Calculated properties

tetragonal ScNiCu (I4mm, no. 107) | HSE06 | calculated bandgap energy 0.00 eV
orthorhombic CrCo(001) slab (Pmma, no. 51), 17.2 Å thick film | r²SCAN | calculated bandgap energy 0.00 eV